DFT results

orthorhombic GeMgO$_{4}$Pd (Imma, orthorhombic) by DFT-r2SCAN → mass per unit volume 5.61 g/cc, energy relative to competing phases 183 meV atom⁻¹, E$_{coh}$ 4.67 eV/atom
trigonal Bi$_{7}$Fe$_{3}$Ni$_{2}$O$_{18}$ (P3, trigonal) by r2SCAN+U → mass per unit volume 8.71 g/cc, energy relative to competing phases 48 meV atom⁻¹
CeRuSn (C2/m) by DFT-r2SCAN → mass per unit volume 8.71 g/cc, energy relative to competing phases -143 meV atom⁻¹, E$_{coh}$ 5.21 eV/atom, electronic DOS g(E$_{F}$) 0.60 per eV per atom
tetragonal CsCu$_{4}$S$_{3}$ (P4/mmm, tetragonal) by DFT-r2SCAN → mass per unit volume 5.31 g/cc, energy relative to competing phases 14 meV atom⁻¹, E$_{coh}$ 3.67 eV/atom, electronic DOS g(E$_{F}$) 0.49 per eV per atom
cubic TeY (Pm-3m, cubic) by DFT-PBEsol → mass per unit volume 6.93 g/cc, electronic DOS g(E$_{F}$) 0.84 per eV per atom
zircon-type O$_{4}$PrV by DFT-r2SCAN → mass per unit volume 4.78 g/cc, energy relative to competing phases -257 meV atom⁻¹ [experiment: density 4820 kg/m³, or 4.82 g/cm³]
rhombohedral CuH$_{6}$La (R-3m, rhombohedral) by DFT-r2SCAN → mass per unit volume 4.67 g/cc, E$_{coh}$ 2.83 eV/atom, electronic DOS g(E$_{F}$) 0.302 per eV per atom
hexagonal SeZr$_{2}$ (P6$_{3}$/mmc, hexagonal) by r2SCAN+D4 → mass per unit volume 6.64 g/cc, energy relative to competing phases 49 meV atom⁻¹, electronic DOS g(E$_{F}$) 0.47 per eV per atom
orthorhombic BaSi$_{6}$ (Cmcm, orthorhombic) by DFT-r2SCAN → mass per unit volume 3.62 g/cc, energy relative to competing phases 104 meV atom⁻¹, E$_{coh}$ 4.38 eV/atom, electronic DOS g(E$_{F}$) 0.34 per eV per atom
α-C$_{2}$Th (C2/c, monoclinic) by DFT-r2SCAN → mass per unit volume 9.05 g/cc, energy relative to competing phases -77 meV atom⁻¹, E$_{coh}$ 7.45 eV/atom, electronic DOS g(E$_{F}$) 0.34 per eV per atom [experiment: density 8.96 g/cm³ (monoclinic), cohesive energy 7.35 eV per atom (monoclinic, atomization energy from thermochemical data at 298 K)]
Li3S (P63/m) by DFT-r2SCAN → mass per unit volume 1.44 g/cc, E$_{coh}$ 2.94 eV/atom, electronic DOS g(E$_{F}$) 0.072 per eV per atom
BeAl2C2 (P63/mmc) by DFT-r2SCAN → mass per unit volume 2.85 g/cc, energy relative to competing phases 131 meV atom⁻¹, E$_{coh}$ 5.35 eV/atom
tetragonal C$_{4}$N$_{4}$NiZn (P4$_{2}$/mcm, tetragonal) by DFT-r2SCAN → mass per unit volume 2.13 g/cc, energy relative to competing phases 239 meV atom⁻¹, E$_{coh}$ 5.41 eV/atom
rhombohedral Hf$_{3}$N$_{4}$ (R-3m, rhombohedral) by r2SCAN+rVV10 → mass per unit volume 11.79 g/cc, E$_{coh}$ 7.48 eV/atom [experiment: Hf3N4 (cubic (c-Hf3N4), I-43d): density 13.06 g/cm³]
Na6PbO5 (I4mm) by DFT-r2SCAN → mass per unit volume 4.30 g/cc, energy relative to competing phases -8 meV atom⁻¹, E$_{coh}$ 3.39 eV/atom
tetragonal CuGa$_{5}$Mg (P4/mmm, tetragonal) by DFT-r2SCAN → mass per unit volume 6.09 g/cc, energy relative to competing phases 86 meV atom⁻¹, E$_{coh}$ 2.85 eV/atom, electronic DOS g(E$_{F}$) 0.33 per eV per atom